A P atom occupying a N lattice site (PN) in wurtzite gallium mononitride (P6_3mc) (ground-state structure at each charge state q) was studied in r2SCAN (remark: not checked against measurements), where its lowest principal value of the elastic dipole tensor for q = +1, E_F = E_VBM (positive = expansive) equals 14.4 eV, its intermediate principal double-force moment of the defect (elastic dipole, positive = expansive), charge +1, Fermi level at the top of the valence band equals 18.7 eV and its maximum eigenvalue of the elastic dipole tensor P_ij for q = +1 and E_F = E_VBM (positive = expansive) equals 20.3 eV.